Computed values

Q: What does r2SCAN+rVV10 give for the etch step F2(g) → F (on a further Si) + F (on the site's own Sn and its neighbour Si), with the surface's Sn-Si parted (the first reaction of F2 near the Sn-Si back bond of (*Si)2(*SiH)SnH; Sn in place of the reacting Si atom) on Si(100)-(2×1), with one H on each dimer atom (1.18 nm² cell) (remark: this method missed its lab check on barriers; another bond may react more easily; no saddle was found)?
A: The E_act (measured from the beginning of the reaction pathway) is 0.00 eV.

Task: estimate the ωB97M-V//r2SCAN+rVV10 result for the reaction O-H* + Mo(NMe2)4 → O-Mo(NMe2)3* + HNMe2 (Mo(NMe2)4 = tetrakis(dimethylamido)molybdenum) on methylated a-SiO₂ slab modeling SiOCH, bearing 2.8 Si-CH₃ groups and 1.4 OH groups per nm² (simulation cell cross-section 1.45 nm²) (remark: r2SCAN+rVV10 missed its lab check on barriers; one patch of a glass that a learned potential made; the slab may have a lower form).
Answer: energy barrier with respect to the adsorbed state 0.12 eV and transition-state energy relative to the separated reactants -0.80 eV